1. 4H-SiC, Be-F pair (Be$_{\mathrm{Si}}$–F$_{\mathrm{i}}$), 4H polytype, charge 0, Cs symmetry: RPBE at r2SCAN's lattice F-C bond distance at the defect site 1.508 angstrom, Be-F bond distance at the defect site 1.538 angstrom